## MnReAl (I4mm)
RPA@r2SCAN results
mixing energy relative to Mn2Al and Re2Al in the I4/mmm structure: 7.893 meV/atom